Calculated properties

Q: What does PBEsol+DMFT give for the rubidium manganese iodide RbMnI3 (P-1, #2)?
A: The largest lasting moment of a d shell in the paramagnet is 4.850 μB and the largest instantaneous moment of a d shell is 4.865 μB.

Q: What does PBEsol+DMFT give for intermetallic Sc2FePt (P4/mmm, #123)?
A: The largest lasting moment of a d shell in the paramagnet is 0.196 μB, the largest instantaneous moment of a d shell is 1.651 μB and the mass enhancement of the quasiparticles is 1.157.

Q: What does PBEsol+DMFT give for a Sb_{Ir} center (site 2 of 2) in intermetallic FeIr3 (P4/mmm, #123) (1/24 substitution)?
A: The largest lasting moment of a d shell in the paramagnet is 0.978 μB and the largest instantaneous moment of a d shell is 2.103 μB.

Q: What does PBEsol+DMFT give for a Pd_{Nb} center in intermetallic NbRh3 (Pm-3m, #221) (x_Pd = 25%)?
A: The largest lasting moment of a d shell in the paramagnet is 0.083 μB and the largest instantaneous moment of a d shell is 1.704 μB.

Q: What does PBEsol+DMFT give for an Ag_{Ru} center in intermetallic RuRh5Ni2 (I4/mmm, #139) (1/4 substitution)?
A: The largest lasting moment of a d shell in the paramagnet is 0.418 μB and the largest instantaneous moment of a d shell is 1.656 μB.

Q: What does PBEsol+DMFT give for the (010) surface of Cs2PdSb2 (Cmcm) (7.5 Å film)?
A: The largest lasting moment of a d shell in the paramagnet is 0.004 μB and the largest instantaneous moment of a d shell is 0.631 μB.

Task: estimate the PBEsol+DMFT result for Pt substituting for Fe in Cr6MnFe (P4/mmm) (1 in 4).
Answer: largest lasting moment of a d shell in the paramagnet 1.822 μB and largest instantaneous moment of a d shell 2.627 μB

Q: What does PBEsol+DMFT give for a Mn_{Ir} center in intermetallic Ir2NiGa (Fm-3m, #225) (1/16 substitution)?
A: The largest lasting moment of a d shell in the paramagnet is 3.488 μB and the largest instantaneous moment of a d shell is 3.656 μB.

Q: What does PBEsol+DMFT give for intermetallic Co8Au (I4/mmm, #139)?
A: The largest lasting moment of a d shell in the paramagnet is 0.882 μB, the largest instantaneous moment of a d shell is 1.644 μB and the mass enhancement of the quasiparticles is 2.370.

Q: What does PBEsol+DMFT give for the lanthanum bismuth ruthenium oxide LaBiRu2O6 (Imm2, #44)?
A: The largest lasting moment of a d shell in the paramagnet is 0.669 μB and the largest instantaneous moment of a d shell is 1.386 μB.

Task: estimate the PBEsol+DMFT result for intermetallic NiCu3Al2 (P3m1, #156).
Answer: largest lasting moment of a d shell in the paramagnet 0.292 μB and largest instantaneous moment of a d shell 1.012 μB

Task: estimate the PBEsol+DMFT result for intermetallic IrCo2Ni (P4/mmm, #123).
Answer: largest lasting moment of a d shell in the paramagnet 0.884 μB and largest instantaneous moment of a d shell 1.671 μB

Task: estimate the PBEsol+DMFT result for a Sr_{La} center (site 1 of 2) in La4MnOSe6 (P63mc, #186) (1/8 substitution).
Answer: largest lasting moment of a d shell in the paramagnet 4.692 μB and largest instantaneous moment of a d shell 4.729 μB

Task: estimate the PBEsol+DMFT result for intermetallic Ti2PdCu2Zn2(10-11) (R-3m, #166) (3.6 Å thick layer).
Answer: largest lasting moment of a d shell in the paramagnet 0.825 μB, largest instantaneous moment of a d shell 1.863 μB and mass enhancement of the quasiparticles 1.699

Q: What does PBEsol+DMFT give for the iron telluride Fe3Te4 (R-3, #148)?
A: The largest lasting moment of a d shell in the paramagnet is 1.549 μB and the largest instantaneous moment of a d shell is 2.263 μB.

Task: estimate the PBEsol+DMFT result for a neutral v_{Co} center (site 1 of 2) in intermetallic IrCo6Ni (P-6m2, #187) (24-atom supercell).
Answer: largest lasting moment of a d shell in the paramagnet 0.865 μB and largest instantaneous moment of a d shell 1.660 μB